First-principles data

formula; case; functional; remark; shortest edge of the pseudocubic cell [Å]; middle edge of the pseudocubic cell [Å]; longest edge of the pseudocubic cell [Å]
antipolar orthorhombic (Pbca) Hf0.5Zr0.5O2 with C on 3.12% of the anion sites and compensating vacancies on 3.12% of the O sites; stress-free, one quasi-random Hf16Zr16C2O60 cell; DFT (PBEsol); not checked against measurements; 5.038; 5.082; 5.210
gadolinium-doped o-HfO₂ (Pbcn), dopant content 6.25% of cation sites, compensating oxygen-vacancy content 1.56% of oxygen sites; clamped to the polar phase's (111) plane at +2% biaxial strain, in its own lowest orientation, one quasi-random Hf30Gd2O63 cell; r2SCAN+rVV10; not checked against measurements; 5.041; 5.195; 5.490